Computed values

compound; space group; case; functional; remark; result; measured
Co; P63/mmc; (01-16) face, unreconstructed (0001) vicinal; PBEsol; not checked against measurements; WF 4.67 eV; Co (hcp, P63/mmc): work function = 5 eV
formation of Al(Cp)* and CH3CH(CH2)CH3* from Al(CH3CH(CH2)CH3)(Cp)* over the mixed Al/Co-terminated (110) facet of CoAl; -; -; harmonic transition-state theory on r²SCAN+rVV10//rev-vdW-DF2; "the same calculation in rev-vdW-DF2 missed its lab check on barriers; a much lower path may exist; the slab's lower magnetic state isn't used"; log₁₀(k_−1/s⁻¹), reverse step, per site with θ = 1 for each reacting adsorbate, T = 300 °C -0.2; -
amorphous InGaZnO4 (cooled at 3 K/ps); -; "O atom (bonded to 1 In and 2 Ga; 3.26 Å from the defect) at an O vacancy (charge +2; the missing O was bonded to 1 In, 1 Ga and 2 Zn; nearest metals Zn at 2.1 Å, In at 2.2 Å, Zn at 2.3 Å, Ga at 2.6 Å and Ga at 3.6 Å)"; HSE06 on r²SCAN geometries; "such values missed their lab check; a learned potential made the glass; includes a lasting rearrangement of the glass"; ¹⁷O NMR quadrupolar coupling parameter C_Q 6.59 MHz; -
SiH2OH(a) → SiHOH(a) + H(a) on the Mo(111) facet; -; -; optB88-vdW//rev-vdW-DF2; the same calculation in rev-vdW-DF2 missed its lab check; forward activation barrier from the adsorbed reactant 0.27 eV; -
3-layer stack of MoSi2N4 in AbBcBbA CaAbAaC AcCbCcA stacking; -; stacking order: bottom → top, anions: uppercase; r²SCAN+rVV10; not checked against measurements; "average electrostatic potential at the atoms of layer 2 relative to those of layer 1 (layers numbered from the bottom) -120.8 mV; interlayer charge transfer (electrons moving from layer 1 up to layer 2) 2.62 ×10¹² cm⁻²; average electrostatic potential at the atoms of layer 3 relative to those of layer 2 (layers numbered from the bottom) -5.4 mV; interlayer charge transfer (electrons moving from layer 2 up to layer 3) 0.00 ×10¹² cm⁻²"; -
ReAl6; Cmcm; -; r2SCAN; not checked against measurements; "(ρ₀λ)_a, constant mean free path 50.3 ×10⁻¹⁶ Ω m²; (ρ₀λ)_b, constant mean free path 25.7 ×10⁻¹⁶ Ω m²; (ρ₀λ)_c, constant mean free path 21.8 ×10⁻¹⁶ Ω m²; directionally averaged resistivity–mean free path product, constant-λ approximation 28.7 ×10⁻¹⁶ Ω m²"; -
a-HfO2 between two TiN(001) contacts (5.2 extra O/nm²); -; "O atom (bonded to 1 Al at 1.76 Å and 2 Hf at 2.03 to 2.08 Å; bonded to the added Al; 4.0 Å into the amorphous HfO2 from the electrode's outer plane) at Al on Hf's site (3.1 Å into the amorphous HfO2 from the electrode's outer plane) in a stack"; r²SCAN ΔSCF; "atoms' shifts narrowly missed their lab check; one small model of the interface; the stack has a lower, rebuilt form; includes a wider rearrangement of the stack; the oxide's binding energies are probably too high"; Fermi-level-referenced O 1s binding energy (calibrated with one measured line) 529.66 eV; -
amorphous In-Zn oxide (In:Zn = 1:5); -; "O atom (neighbours Zn at 2.01 Å (which has 4 O), Zn at 2.02 Å (4 O), In at 2.06 Å (4 O), Zn at 2.07 Å (4 O); 2.97 Å from the defect) at an O vacancy (charge +1; the missing O was bonded to 2 In and 2 Zn; nearest metals Zn at 2.0 Å, In at 2.3 Å, Zn at 2.5 Å, In at 2.9 Å and Zn at 3.3 Å)"; LAK on r²SCAN geometries; "not checked against measurements; a learned potential made the glass; it may ionize in a larger cell; this form is never the stable one in HSE06"; "¹⁷O isotropic hyperfine coupling constant -85.0 MHz; smallest-magnitude principal value of the ¹⁷O hyperfine tensor -73.0 MHz; principal ¹⁷O hyperfine coupling constant of intermediate magnitude -73.0 MHz; largest-magnitude principal component of the oxygen-17 hyperfine interaction -107 MHz"; -
wurtzite-structure GaN with 33.3% of its cation sites occupied by La; -; (0001) film, -1% biaxial strain, one Ga32La16N48 SQS; r²SCAN+rVV10; -; "effective coordination number of Ga 3.9; average bond distance of Ga to its bonded neighbors 1.975 Å; effective coordination number of La 4.0; average bond distance of La to its bonded neighbors 2.373 Å; effective coordination number of N 3.1; average bond distance of N to its bonded neighbors 2.012 Å"; -
amorphous In-Ga-Zn-O (In:Ga:Zn = 2:2:1); -; O atom (bonded to 2 In and 2 Zn at 1.98 to 2.27 Å), melt-quench model no. 4, without defects; HSE06 on r²SCAN geometries; "such values missed their lab check; a learned potential made the glass"; ¹⁷O NMR quadrupolar coupling parameter C_Q 3.64 MHz; -
GaMe3 adsorbed on a free monolayer of WSe2; -; molecular adsorbate, areal density 0.66 nm⁻²; r²SCAN+rVV10; -; "sum of the net atomic Bader charges over the adsorbate -0.04 e; adsorption-induced vacuum level shift 0.09 eV"; -
SiH3(NEt2) adsorbed on amorphous Al2O3 with 7.2 OH per nm²; -; molecular adsorbate, areal density 0.90 nm⁻²; rev-vdW-DF2//r²SCAN+rVV10; "not checked against measurements; one small patch, and a learned potential made the glass; the surface is metastable, as it has a lower form"; adsorption energy, negative when adsorption is favourable -1.09 eV; -
gaseous RhF2(OH); -; name: difluoro(hydroxo)rhodium; ωB97M-V//ωB97X-D3(BJ); -; "Rh 4d component of the MO emptied upon vertical ionization 72 %; Rh 5s component of the MO emptied upon vertical ionization 10 %; O 2p component of the MO emptied upon vertical ionization 9 %; F 2p component of the MO emptied upon vertical ionization 7 %; r.m.s. radius of the orbital that loses an electron on vertical ionisation 1.2 Å"; -
freestanding ZrO2 membrane with (010) faces and 6 cation layers, derived from the polar oIII polymorph (Pca2_1); -; unpassivated film, in-plane lattice biaxially strained by -1.5%, c is the polar axis; r²SCAN+rVV10; this method missed its lab check; "(d_1,2 − d_bulk)/d_bulk for cation planes numbered from the surface (mean over both sides of the slab) -2.7 %; (d_2,3 − d_bulk)/d_bulk for cation planes numbered from the surface (mean over both sides of the slab) 0.3 %; (d_3,4 − d_bulk)/d_bulk for cation planes numbered from the surface (mean over both sides of the slab) -0.4 %"; -
zinc-blende BN; -; Mg_i defect, lowest-energy structure on the migration pathway; PBEsol; not checked against measurements; one third of the trace of the isotropic elastic dipole tensor, Tr(P)/3, in the +2 charge state with the Fermi energy at the valence-band edge (positive if the defect expands the lattice) 33.8 eV; -
H interstitial near the interface of coherent Si0.5Ge0.5 on Si(001); -; 4.2 Å deep in Si0.5Ge0.5 from interface 1, bonded to 2 Si in the +1 charge state and to 1 Si in the -1 state; TASK; "one site in one model; shallow levels aren't counted"; "most stable defect charge state with the Fermi energy at the valence-band maximum of Si0.5Ge0.5 1 e; thermodynamically stable charge state at EF = E_CBM in Si0.5Ge0.5 -1 e"; -